formula; symmetry; system; theory; conduction band minimum below the vacuum level [eV]
K4B10O19H4; C2/c, #15; (100) facet, H-terminated, with a half-occupied layer of O, B, K, a half-occupied layer of O, O and O beneath, from the bulk band edges; hybrid DFT (HSE06); -0.5
AlCuTeS; Cc, #9; (11-1) facet, S-terminated, with Al beneath, from the bulk band edges; DFT (r2SCAN); 3.3
SnZn2GeN4; I-4, #82; (110) facet, N-terminated, with ZnSn beneath, from the bulk band edges; DFT (r2SCAN); 4.6
BaSr5O6; C2/m; (131) surface, ending in BaSr5O6 over BaSr5O6, from the bulk band edges; DFT (r2SCAN); 0.3
Cu2Mg2Ca3Sb4; P-3m1, #164; (10-11) facet, Cu-terminated, with Sb, Ca, Mg and Sb beneath, from the bulk band edges; hybrid DFT (HSE06); 3.0
KPO2F2; Pnma, #62; (001) facet, terminated by 2 F, with K beneath, from the bulk band edges; hybrid DFT (HSE06); 1.0
SnZrF6; P2/c, #13; (010) facet, Sn-terminated, with 2 F beneath, from the bulk band edges; r2SCAN+rVV10; 2.1
Al3GaSb4; P-43m, #215; (110) facet, Al2Sb2-terminated, with GaAlSb2 beneath, from the bulk band edges; r2SCAN+rVV10; 4.2